Calculated properties

Rb3InH6 in Cmc21, No. 36 was studied in r2SCAN shifted to the HSE06 gap, where its photon energy at which the direct absorption coefficient reaches 1 μm⁻¹ equals 3.92 eV, its computed optical absorption onset relative to E_g equals 0.14 eV, its photon energy at which the direct absorption coefficient reaches 10 μm⁻¹ equals 4.30 eV, its direct-transition absorption coefficient α(589 nm) equals 0.00 per μm and its limiting efficiency of a 0.5-micrometre-thick solar cell based on the direct absorption spectrum equals 0.1 %.

Within r2SCAN+rVV10 shifted to the HSE06 gap, C13H18N2O7 in P1, No. 1 is found to have a photon energy at which the direct absorption coefficient reaches 1 μm⁻¹ of 5.00 eV, a computed optical absorption onset relative to E_g of 0.06 eV, a photon energy at which the direct absorption coefficient reaches 10 μm⁻¹ of 5.00 eV, a direct-transition absorption coefficient α(589 nm) of 0.00 per μm and a limiting efficiency of a 0.5-micrometre-thick solar cell based on the direct absorption spectrum of 0.0 %.

Within r2SCAN shifted to the HSE06 gap, Sr2ZnMoO6 in I4/m, No. 87 is found to have a photon energy at which the direct absorption coefficient reaches 1 μm⁻¹ of 3.79 eV, a computed optical absorption onset relative to E_g of 0.14 eV, a photon energy at which the direct absorption coefficient reaches 10 μm⁻¹ of 3.90 eV, a direct-transition absorption coefficient α(589 nm) of 0.00 per μm and a limiting efficiency of a 0.5-micrometre-thick solar cell based on the direct absorption spectrum of 0.3 %.

Within r2SCAN shifted to the HSE06 gap, CsBiMo2O8 in P-3 is found to have a photon energy at which the direct absorption coefficient reaches 1 μm⁻¹ of 4.79 eV, a computed optical absorption onset relative to E_g of 0.07 eV, a photon energy at which the direct absorption coefficient reaches 10 μm⁻¹ of 4.79 eV, a direct-transition absorption coefficient α(589 nm) of 0.00 per μm and a limiting efficiency of a 0.5-micrometre-thick solar cell based on the direct absorption spectrum of 0.0 %.

Within r2SCAN+U shifted to the HSE06 gap, NiCoFeF6 in P42nm, No. 102 is found to have a photon energy at which the direct absorption coefficient reaches 1 μm⁻¹ of 4.01 eV, a computed optical absorption onset relative to E_g of 0.41 eV, a photon energy at which the direct absorption coefficient reaches 10 μm⁻¹ of 6.16 eV, a direct-transition absorption coefficient α(589 nm) of 0.00 per μm and a limiting efficiency of a 0.5-micrometre-thick solar cell based on the direct absorption spectrum of 0.1 %.

RbYTiS4 in P21/m, No. 11 was studied in r2SCAN+rVV10 shifted to the HSE06 gap, where its photon energy at which the direct absorption coefficient reaches 1 μm⁻¹ equals 3.22 eV, its computed optical absorption onset relative to E_g equals 0.17 eV, its photon energy at which the direct absorption coefficient reaches 10 μm⁻¹ equals 3.34 eV, its direct-transition absorption coefficient α(589 nm) equals 0.00 per μm and its limiting efficiency of a 0.5-micrometre-thick solar cell based on the direct absorption spectrum equals 2.8 %.

Cd2(CN2)F2 in C2/m, No. 12 was studied in r2SCAN shifted to the HSE06 gap, where its photon energy at which the direct absorption coefficient reaches 1 μm⁻¹ equals 4.61 eV, its computed optical absorption onset relative to E_g equals 1.14 eV, its photon energy at which the direct absorption coefficient reaches 10 μm⁻¹ equals 5.27 eV, its direct-transition absorption coefficient α(589 nm) equals 0.00 per μm and its limiting efficiency of a 0.5-micrometre-thick solar cell based on the direct absorption spectrum equals 0.0 %.

NaRa3RuO6 in R-3c, No. 167 was studied in r2SCAN shifted to the HSE06 gap, where its photon energy at which the direct absorption coefficient reaches 1 μm⁻¹ equals 2.89 eV, its computed optical absorption onset relative to E_g equals 0.00 eV, its photon energy at which the direct absorption coefficient reaches 10 μm⁻¹ equals 2.96 eV, its direct-transition absorption coefficient α(589 nm) equals 0.00 per μm and its limiting efficiency of a 0.5-micrometre-thick solar cell based on the direct absorption spectrum equals 4.5 %.